RPBE at r2SCAN's lattice gives the C_As–O_As pair in AlAs (charge 0, Cs symmetry, local vibrational mode: the 3rd highest of 12 found about its light atoms, mainly a stretch of Al-C) (remark: further local modes may be missing) a harmonic wavenumber (64-site cell, one k-point) of 578 cm-1.
HISS predicts that a vacancy of Si in ZrSiO4 (I41/amd) (net spin 1 μB at charge -1 and 0 μB at charge -2, in a metastable form at charge -1) (remark: one charge is never the lowest (negative U); such values missed their lab check) has a vertical emission energy if radiative (electron capture at charge -1) of 1.93 eV, a vertical photoionization energy (electron release from charge -2) of 5.77 eV, a vertical emission energy if radiative (hole capture at charge -2) of 1.65 eV and a vertical photoionization energy (hole release from charge -1) of 5.48 eV.
RPBE//r2SCAN+rVV10 gives the reaction Sc(NH2)* + 2 F* → Sc vacancy + ScF2(NH2)(g) at a top Sc atom (originally bonded to 5 F) on five-coordinate site of ScF3(100) (in-plane supercell area: 1.62 nm2) (remark: not checked against measurements; includes a rearrangement of the surface; the vacancy's form may be peculiar to r2SCAN+rVV10) a desorption energy of the etch product of 4.68 eV.
r2SCAN+rVV10 gives the band of the Si-O stretch of OH bonded to Hf and Si (mixed with the torsion of OH bonded to Si; 2 modes per cell) at the reacting site before the step Hf-O-H* + Ti(OMe)4 → Hf-O-Ti(OMe)3* + MeOH (earlier: HfCl4 binds at O-H and loses Cl as HCl, then H2O replaces the grafted group's Cl with OH, releasing HCl (three times)) on hydroxylated α-cristobalite SiO2(101) (single silanols, 4.9 OH/nm²) (slab model with a cell area of 1.6 nm²) (remark: such values missed their lab check in r2SCAN+rVV10) a harmonic wavenumber (intensity-weighted mean) of 843 cm-1 and a harmonic wavenumber with D in place of H of 720 cm-1.
optB86b-vdW on r2SCAN geometries predicts that Fe migration by the vacancy mechanism in HfC (Fm-3m) (on Hf's site, paired with a vacancy of Hf, rich limits set by the pure elements or spontaneous vacancies, ignoring other compounds) (remark: the same calculation in r2SCAN missed its lab check; a lower path may be missing; diffusion in real samples may be far faster) has an activation energy of diffusion with equilibrium vacancies (Hf-rich) of 11.22 eV and an activation energy of diffusion with equilibrium vacancies (C-rich) of 9.80 eV.
r2SCAN+rVV10//rev-vdW-DF2 predicts that Ir(C2H4)2(acac) adsorbed on the (211) facet of iridium precovered with 6.6 CH3 per square nanometre (1.82 nm² cell, acac: acetylacetonate) (remark: the same calculation in rev-vdW-DF2 missed its lab check on clean surfaces; it may split as it lands; it binds differently on the clean surface) has a change in adsorption energy from the clean surface (positive if weaker) of 3.03 eV.
r2SCAN on HSE06 geometries gives the Cd_Si defect in 4H-SiC (4H polytype, charge +1, spin 3/2, on the hexagonal site of Si, about C3v symmetry, nucleus: C with 4 Si at 1.88 to 1.89 Å, 2.88 Å from the atom with the most spin, mean of 3 alike, the lower in isotropic coupling's size of 2 such) (remark: in a test radical the isotropic part was over 25% off the all-electron value) an isotropic ¹³C hyperfine coupling a of 4.21 MHz and an axial ¹³C hyperfine coupling b (A∥ = a + 2b) of 1.71 MHz.
HSE06-D3(BJ)//r2SCAN+rVV10 gives the etch step (*NH)(*O)Si(OH)2 + H2O(g) + H2O(g) → (*NH)Si(OH)3 + *OH + H2O(g) (H2O breaking the Si-O back bond, with a second H2O as the proton's relay; once the site has reacted with 1 H2O) on amorphous Si2N2O with 1.7 NH2, 3.4 OH and 3.4 NH per nm² (at the Si that starts bonded to O at 1.62, O at 1.63, O at 1.66 and N at 1.71 Å, whose 1.66 Å bond breaks, 1.18 nm² cell) (remark: not checked against measurements; its edge-sharing tetrahedra may be unusually reactive; one patch of a glass that a learned potential made; one site of one small amorphous model; the surface is metastable, as it has a lower form) a reaction energy (from the separated reactants to the separated products) of 0.40 eV and a reaction energy (from the separated reactants to the adsorbed products, before desorption) of -0.19 eV.
LAK on r2SCAN geometries predicts that the P-4m2 phase of Si3Ge with titanium substituted for 2.08% of its silicon atoms (7.5×10²⁰ dopants per cm³) (ordered alloy, periodic array of neutral dopants, site beside 2 Si and 2 Ge, at the undoped r2SCAN lattice, no spin-orbit coupling) (remark: not checked against measurements) has a mean energy of the Ti d level in the conduction band (above the valence band edge) of 1.48 eV, a bottom of the Ti d level in the conduction band (above the valence band edge) of 1.01 eV, a top of the Ti d level in the conduction band (above the valence band edge) of 2.61 eV, a filling of the Ti d level in the conduction band of 0.0 % and a share on Ti of the Ti d level in the conduction band of 57 %.
RPBE//rev-vdW-DF2 gives the Ru(CH2C(CH)CH2) fragment adsorbed on the (110) surface of RuAl terminated by both aluminum and ruthenium (remark: the same calculation in rev-vdW-DF2 missed its lab check) a formation energy (against Ru(s), CH4(g) and H2(g)) of 5.65 eV.
HSE06 predicts that amorphous tin zinc oxide (Sn:Zn = 1:1 in atomic ratio) with interstitial hydrogen (5-site average, local environment 1 Sn + 1 Zn) (remark: a learned potential made the glass; probably too shallow; leaves out levels buried in the valence band) has a filled Kohn-Sham level of H relative to the conduction band minimum (charge -1) of -1.94 eV.
rev-vdW-DF2//r2SCAN+rVV10 predicts that the ligand transfer F* + SnCl4 → Cl* + SnFCl3, which hands Cl to a top Al atom (originally bonded to 3 O and 3 F) on fluorinated α-Al2O3(0001), θ(F) = 15.3 nm⁻² (in-plane supercell area: 1.37 nm2) (remark: not checked against measurements; a surface atom is also pulled from its site; the product has a lower form) has a reaction energy (from the separated reactants to the separated products) of 2.83 eV and a desorption energy of the gaseous product of 0.83 eV.
binary-encounter-Bethe (BEB) theory on G0W0 levels//ωB97X-D3(BJ) predicts that gaseous Ir(C5Me5)(CO)2 (name: dicarbonyl(pentamethylcyclopentadienyl)iridium) (remark: not checked against measurements) has a total electron-impact ionization cross section at 8 eV of 0.298 Å², a total electron-impact ionization cross section at 10 eV of 1.45 Å², a total electron-impact ionization cross section at 12 eV of 3.17 Å², a total electron-impact ionization cross section at 15 eV of 6.59 Å², a total electron-impact ionization cross section at 20 eV of 15.0 Å² and a total electron-impact ionization cross section at 30 eV of 27.2 Å².
DD-r2SCAN predicts that the Cu_Ga–H_i pair in GaAs (total magnetic moment 1 μB for q = 0 and 0 μB for q = -1) has a mass-weighted displacement ΔQ between the charge states (0/-1) of 1.65 amu^½ Å and a largest displacement of an atom between the charge states (0/-1) of 0.06 Å.
r2SCAN-D4/SMD//B3LYP-D4 predicts that the breaking of the Ti-O bond in a cluster model of TiO2, Ti(OH)F2-OTi(OH)3, on reaction with F⁻ in the aqueous phase (microsolvated by 3 extra waters, 1 mol/L etchant, metal binds the entering ligand first) (remark: this method missed its lab check; the change with temperature is unreliable; the metal has fewer neighbors than in many solids, so may react far more easily than its film; the metal may hold too few waters; ωB97M-V's barriers on metals are below measured ones; forms with a further bridge, which can be much lower, were left out) has a log10 of the Eyring rate per bond in s⁻¹ (80 °C, 1 mol/L of etchant) of 8.1.
r²SCAN predicts that the Vac_S defect in cubic ZnS (charge 0, atom: Zn with 3 S at 2.39 to 2.45 Å and 2 Zn at 2.89 Å, 1.8 Å from the defect) (remark: the vacancy's electrons may be shared out unevenly) has a Bader charge of Zn (ground state) of 0.64 e and a change in the Bader charge of Zn (from the perfect crystal) of -0.30 e.